| Compound | System | Method | Remark | Result |
|---|---|---|---|---|
| amorphous SiO2 with a surface OH concentration of 4.1 per nm² | reaction O-H* + O-AlMe(OiPr)* → (O)2Al(OiPr)* + CH4 (later ligand exchange; following O-H* + AlMe2(OiPr) → O-AlMe(OiPr)* + CH4; the grafted Al is bonded to one O and one OH of the surface), surface supercell of 1.45 nm² | HSE06-D3(BJ)//r²SCAN+rVV10 | not checked against measurements; one patch of a glass that a learned potential made | reaction energy (to the separated products) 0.02 eV; reaction energy (to the separated products, at the best site found) -0.12 eV |
| elementary step IrF6* + H* → IrF5* + HF* on Al/Ir-terminated IrAl(110) | - | RPBE//rev-vdW-DF2 | this method puts whole depositions too far uphill; the surface itself rearranges | reaction energy (each species adsorbed separately) -1.38 eV |
| O-precovered W(110) (θ = 0.5 ML, threefold hollows, 2×1 structure) | reaction HfCp(NMe2)3 → Hf(C5H5)(NMe2)2* + NMe2* (HfCp(NMe2)3 = (cyclopentadienyl)tris(dimethylamido)hafnium), supercell area of 1.13 nm² | RPBE//r²SCAN+rVV10 | not checked against measurements | reaction energy (from the separated reactants to the adsorbed products) 1.64 eV |
| formation of ring-opened BBB* from cyclo[BBB]* on ruthenium (10-15) | - | optB88-vdW//rev-vdW-DF2 | not checked against measurements | reaction energy (each species adsorbed separately) -0.58 eV |
| reaction Co(CH3NC(CH3)NCH2)* → Co* + CH3NC(CH3)NCH2* on Co/Si-terminated CoSi(100) | - | r²SCAN+rVV10//rev-vdW-DF2 | this method puts whole depositions too far uphill; the energy of spin polarization is rev-vdW-DF2's; the slab's lower magnetic state isn't used | reaction energy (each species adsorbed separately) 0.40 eV |
| reaction Al(CH3)3F* → Al(CH3)2F* + CH3* on Al-terminated γ-TiAl(110) | - | optB88-vdW//rev-vdW-DF2 | this method puts whole depositions too far uphill | reaction energy (each species adsorbed separately) -0.26 eV |
| reaction Ti(N(CH3)2)4* → Ti(N(CH3)2)3* + N(CH3)2* on Si-terminated TiSi(210) (axes b < c < a) | - | RPBE//rev-vdW-DF2 | this method puts whole depositions too far uphill | reaction energy (each species adsorbed separately) -0.81 eV |
| adsorbate-free GaN(10-10) | reaction Zn(C2H5)2(g) → ZnC2H5* + C2H5* (dissociative adsorption; ZnC2H5 goes to the N atom and C2H5 to the Ga atom) at two top atoms that surface each other across a trough (bare Ga and bare N), surface supercell of 1.32 nm² | RPBE//r²SCAN+rVV10 | not checked against measurements | reaction energy (from the separated reactants to the product) -0.74 eV |
| the reaction CuI* + H* → Cu* + HI* on Al-terminated θ-CuAl2(001) | - | RPBE//rev-vdW-DF2 | this method puts whole depositions too far uphill; the surface itself rearranges | reaction energy (each species adsorbed separately) 1.73 eV |
| CH2CCH* → CH2C* + CH* on N/Ti-terminated TiN(100) | - | rev-vdW-DF2 | not checked against measurements | reaction energy (each species adsorbed separately) 1.54 eV |
| vitreous Al2O3 | reaction Al-O + H2S → Al-SH + H-O of one molecule with one Al-O bond, for one representative 1.77 Å Al–O bond, attacked Al coordinated by 5 O, leaving O by 3 Al, at 127° and 130° to the breaking bond | r²SCAN on r²SCAN+rVV10 geometries | the same calculation in r2SCAN+rVV10 missed its lab check on reaction energies; a learned potential made the glass; other bonds change too; the search is unsure in glasses with a metal; the molecule falls apart with no barrier; the attacked bond doesn't fully break; includes a lasting rearrangement of the glass | reaction energy (from the free gas and the empty glass, negative if favourable) 4.00 eV |
| Si(100) (2×1) reconstructed surface with every dimer atom capped by one H | reaction PCl3 → PCl2* + Cl* (opening one of the surface's Si-Si bonds), supercell area of 1.18 nm² | ωB97M-V//r²SCAN+rVV10 | not checked against measurements | reaction energy (from the separated reactants to the adsorbed products, with the surface annealed) -1.11 eV |